First-principles data

[optB88-vdW] Ba₈Bi₅Te (I4̄, no. 82), neutral C in an interstitial position, supercell of 28 atoms (remark: doubtful: the average over energy may be far from the value at the Fermi level itself, and can even change the other way): density of electronic states g(E) within roughly 0.4 eV on either side of the Fermi level = 0.387 states/eV per atom
[HSE06] Ir8Pt (C2/m): density of electronic states g(E) within roughly 0.4 eV on either side of the Fermi level = 0.738 states/eV per atom